Simulation summary

Na<sub>3</sub>LiMg<sub>2</sub>Zn<sub>2</sub>F<sub>12</sub> (space group I4<sub>1</sub>/acd, No. 142) | r2SCAN | net moment 0.0 μB per atom
Rb4Sc19In10 (space group P-3m1) | r2SCAN+rVV10 (remark: the magnetic order is undecided) | net moment 0.2 μB per atom